Calculated properties

According to GLLB-SC, ordered Cd<sub>0.25</sub>Hg<sub>0.25</sub>Zn<sub>0.5</sub>S (space group Cm) (pressurized to 6 GPa) has a calculated E<sub>g</sub>^dir of 2.239 eV.
At the evGW@r2SCAN level, BaPb<sub>3</sub>Ga<sub>4</sub>O<sub>10</sub> (space group P1) shows a calculated E<sub>g</sub>^dir of 4.076 eV.